When Sr2Mg2Cd15 in R-3m is calculated with r2SCAN, the K0 is 51 GPa. When tetragonal potassium tetrabromoplatinate in P4/mmm, no. 123 is calculated with r2SCAN, the K0 is 13 GPa. We ran r2SCAN on orthorhombic Nb7B4C4 in Immm, no. 71 and found that its K0 is 293 GPa. We ran r2SCAN on monoclinic dipotassium molybdate in C2/m, no. 12 and found that its K0 is 33 GPa. We ran r2SCAN+U on CaV5O7 in P21 and found that its K0 is 181 GPa. When orthorhombic Hf2Ag2Au in Cmcm, no. 63 is calculated with r2SCAN, the K0 is 136 GPa. We ran r2SCAN+U on HfV2O6 in Pbcn and found that its K0 is 228 GPa. When tetragonal Fe3Co4Ga in P4/mmm, no. 123 is calculated with r2SCAN, the K0 is 205 GPa.